Task: estimate the CCSD(T)//ωB97X-D3(BJ) result for gaseous MoMeCl5 (name: pentachloro(methyl)molybdenum) (remark: not checked against measurements).
Answer: vertical ionisation energy (VIE) 9.91 eV, IP_ad (cation rearranges during geometry optimization) 6.98 eV, vertical electron affinity (VEA) 3.93 eV, EA_ad 4.23 eV and vertical photodetachment energy of the anion 4.31 eV

Task: estimate the r²SCAN-D4//ωB97X-D3(BJ) result for gaseous Ti(C5Me5)H3 (name: trihydrido(pentamethylcyclopentadienyl)titanium) (remark: not checked against measurements).
Answer: vertical ionisation energy (VIE) 8.20 eV, IP_ad (cation rearranges during geometry optimization) 7.10 eV, vertical electron affinity (VEA) 0.45 eV, EA_ad 0.89 eV and vertical photodetachment energy of the anion 1.09 eV

Task: estimate the CCSD(T)//ωB97X-D3(BJ) result for gaseous Sb(SMe)3 (name: tris(methanethiolato)antimony) (remark: not checked against measurements).
Answer: vertical ionisation energy (VIE) 8.45 eV, adiabatic ionization energy 8.04 eV, EA_ad 0.79 eV and vertical photodetachment energy of the anion 1.97 eV

Q: What does r²SCAN-D4//ωB97X-D3(BJ) give for gaseous V(NtBu)H3 (name: (tert-butylimido)trihydridovanadium) (remark: not checked against measurements; the double hybrid and the other functionals disagree)?
A: The vertical ionisation energy (VIE) is 9.77 eV.

Task: estimate the B2GP-PLYP-D3(BJ)//ωB97X-D3(BJ) result for gaseous Co(C2Me2)(CO)2(NO) (name: (2-butyne)dicarbonyl(nitrosyl)cobalt) (remark: not checked against measurements; an electronic state is unsure).
Answer: vertical ionisation energy (VIE) 8.13 eV

Task: estimate the B2GP-PLYP-D3(BJ)//ωB97X-D3(BJ) result for gaseous W(O)Et4 (name: tetraethyloxotungsten) (remark: not checked against measurements).
Answer: vertical ionisation energy (VIE) 8.38 eV, IP_ad (cation rearranges during geometry optimization) 7.02 eV, vertical electron affinity (VEA) 0.46 eV, EA_ad 1.61 eV and vertical photodetachment energy of the anion 1.95 eV

Q: What does B2GP-PLYP-D3(BJ)//ωB97X-D3(BJ) give for gaseous AsCl2(OiPr) (name: dichloro(isopropoxy)arsine) (remark: not checked against measurements)?
A: The vertical ionisation energy (VIE) is 10.45 eV, the EA_ad is 1.32 eV and the vertical photodetachment energy of the anion is 3.37 eV.

Task: estimate the r²SCAN-D4//ωB97X-D3(BJ) result for gaseous CoCp(chd) (name: (1,3-cyclohexadiene)(cyclopentadienyl)cobalt) (remark: not checked against measurements; the double hybrid and the other functionals disagree).
Answer: vertical ionisation energy (VIE) 6.67 eV, adiabatic ionization energy 6.31 eV, EA_ad -0.09 eV and vertical photodetachment energy of the anion 0.27 eV

Q: What does ωB97M-V//ωB97X-D3(BJ) give for gaseous Pt(NH2)(acac) (name: (acetylacetonato)(amido)platinum) (remark: not checked against measurements)?
A: The vertical ionisation energy (VIE) is 7.89 eV, the adiabatic ionization energy is 7.55 eV, the vertical electron affinity (VEA) is 0.27 eV, the EA_ad is 1.11 eV and the vertical photodetachment energy of the anion is 2.01 eV.

Task: estimate the ωB97M-V//ωB97X-D3(BJ) result for gaseous NiMe2(cod) (name: (1,5-cyclooctadiene)dimethylnickel) (remark: not checked against measurements; the double hybrid and the other functionals disagree).
Answer: vertical ionisation energy (VIE) 6.78 eV and EA_ad 0.55 eV

Task: estimate the PBE0-D3(BJ)//ωB97X-D3(BJ) result for gaseous P(SMe)3 (name: tris(methanethiolato)phosphine) (remark: not checked against measurements).
Answer: vertical ionisation energy (VIE) 8.11 eV, adiabatic ionization energy 7.58 eV, EA_ad 0.19 eV and vertical photodetachment energy of the anion 1.65 eV

Q: What does ωB97M-V//ωB97X-D3(BJ) give for gaseous S(NEtMe)2 (name: bis(ethylmethylamido)sulfur) (remark: not checked against measurements)?
A: The vertical ionisation energy (VIE) is 8.12 eV and the adiabatic ionization energy is 7.10 eV.

Task: estimate the PBE0-D3(BJ)//ωB97X-D3(BJ) result for gaseous Cu(nacnac)(PF3) (name: (N,N'-dimethyl-2,4-pentanediiminato)(trifluorophosphine)copper) (remark: not checked against measurements).
Answer: vertical ionisation energy (VIE) 6.79 eV, adiabatic ionization energy 6.64 eV, EA_ad 0.12 eV and vertical photodetachment energy of the anion 2.69 eV

Q: What does B2GP-PLYP-D3(BJ)//ωB97X-D3(BJ) give for gaseous Cr(C2H4)(CO)5 (name: pentacarbonyl(ethylene)chromium) (remark: not checked against measurements; the double hybrid and the other functionals disagree)?
A: The vertical ionisation energy (VIE) is 8.74 eV and the adiabatic ionization energy is 8.68 eV.

Q: What does CCSD(T)//ωB97X-D3(BJ) give for gaseous PtCp(OH) (name: (cyclopentadienyl)(hydroxo)platinum) (remark: not checked against measurements)?
A: The vertical ionisation energy (VIE) is 8.25 eV, the adiabatic ionization energy is 7.49 eV, the vertical electron affinity (VEA) is 0.85 eV, the adiabatic electron affinity (rearranged anion) is 1.54 eV and the vertical electron detachment energy of the rearranged anion is 2.36 eV.